Simulation summary

According to r2SCAN, YTiFe4 in F-43m has an unscreened plasma frequency of 3.11 eV, a Fermi velocity vF (rms) of 3.83 ×10⁵ m/s, a product of electrical resistivity ρ and carrier mean free path λ of 23.4 ×10⁻¹⁶ Ω m² and a spin polarization P of the electric current of 49 %. At the r2SCAN level, Ti₄NbFe in No. 12 shows an unscreened plasma frequency of 3.26 eV, a Fermi velocity vF (rms) of 2.61 ×10⁵ m/s, a product of electrical resistivity ρ and carrier mean free path λ of 13.2 ×10⁻¹⁶ Ω m², a smallest intraband plasma frequency of 2.57 eV, a ħω_p (max) of 3.66 eV and a resistivity scaling figure of merit ρλ for the best axis of 10.7 ×10⁻¹⁶ Ω m². According to r2SCAN, SrMg₂PtAu in No. 107 has an unscreened plasma frequency of 5.43 eV, a Fermi velocity vF (rms) of 8.08 ×10⁵ m/s, a product of electrical resistivity ρ and carrier mean free path λ of 14.7 ×10⁻¹⁶ Ω m², a smallest intraband plasma frequency of 4.88 eV, a ħω_p (max) of 6.38 eV and a resistivity scaling figure of merit ρλ for the best axis of 11.5 ×10⁻¹⁶ Ω m². At the r2SCAN level, Ag₆Au₅Ga in No. 71 shows an unscreened plasma frequency of 7.44 eV, a Fermi velocity vF (rms) of 11.7 ×10⁵ m/s, a product of electrical resistivity ρ and carrier mean free path λ of 10.7 ×10⁻¹⁶ Ω m², a smallest intraband plasma frequency of 6.81 eV, a ħω_p (max) of 7.76 eV and a resistivity scaling figure of merit ρλ for the best axis of 9.94 ×10⁻¹⁶ Ω m².